Computed values

Crystal	Symmetry	Case	Method	Remark	Result
Cu	Fm-3m, cubic	cleavage fracture on (110) planes, cut between atomic planes 1.26 Å apart	r2SCAN	-	rigid separation energy (at a rigid opening of 1.05 Å) 1.942 J/m²; rigid separation energy (at a rigid opening of 1.4 Å) 2.512 J/m²; rigid separation energy (at a rigid opening of 1.9 Å) 3.068 J/m²; rigid separation energy (at a rigid opening of 2.6 Å) 3.482 J/m²; rigid separation energy (at a rigid opening of 3.6 Å) 3.698 J/m²; rigid separation energy (rigidly separated, far apart) 3.770 J/m²
Si	Fd-3m, cubic	(111) cleavage through a layer of interstitial H, 15.61 H per nm² or 2 per primitive cell of the plane, neutral cell, cut between atomic planes 2.36 Å apart	r2SCAN	the guests by themselves already part the crystal	rigid separation energy (at a rigid opening of 0.25 Å) 0.000 J/m²; rigid separation energy (at a rigid opening of 0.45 Å) 0.000 J/m²; rigid separation energy (at a rigid opening of 0.6 Å) 0.001 J/m²; rigid separation energy (at a rigid opening of 0.65 Å) 0.001 J/m²; rigid separation energy (at a rigid opening of 0.9 Å) 0.002 J/m²; rigid separation energy (at a rigid opening of 1.4 Å) 0.003 J/m²